Calculated properties

At the v2-sregTM level, triclinic C6Ta2V3W [P-1, triclinic] shows a density of states within about 0.4 eV of the Fermi level of 0.460 states/eV per atom.
At the r²SCAN level, a neutral Ge vacancy (V_Ge) in orthorhombic GeLaNRu2 [Cmcm, orthorhombic] (30 atoms/cell) shows a density of states within about 0.4 eV of the Fermi level of 0.598 states/eV per atom.
According to LDA, Ag-site Cd (Cd_Ag) in tetragonal AgCuSi2Sr [I-4m2, tetragonal] (1/5 substitution) has a density of states within about 0.4 eV of the Fermi level of 0.304 states/eV per atom.
At the MS-B86bl level, tetragonal dinickel boride [I4/mcm, tetragonal] shows a density of states within about 0.4 eV of the Fermi level of 0.640 states/eV per atom.
According to HSE06, hexagonal InN2Sc3 [P63/mmc, hexagonal] (remark: doubtful) has a density of states within about 0.4 eV of the Fermi level of 0.278 states/eV per atom.
According to HSE06, Al substituting for Ge in Co2Ge [P4/nmm] (1 in 8) has a density of states within about 0.4 eV of the Fermi level of 0.269 states/eV per atom, a spin polarisation near the Fermi level of 18.30 %, a net spin moment of the cell of 28.06 μB and a largest spin moment on one atom of 2.065 μB.
At the r²SCAN level, a neutral vanadium vacancy (Vac_V) (site 1 of 2) in orthorhombic HfO8TiV2 [Imm2, orthorhombic] (36 atoms/cell) shows a density of states within about 0.4 eV of the Fermi level of 0.152 states/eV per atom, a spin polarisation near the Fermi level of 63.64 %, a net spin moment of the cell of 1 μB and a largest spin moment on one atom of 0.538 μB.
According to SOGGA, Zr8Zn4InGa3 [Immm] has a density of states within about 0.4 eV of the Fermi level of 0.701 states/eV per atom.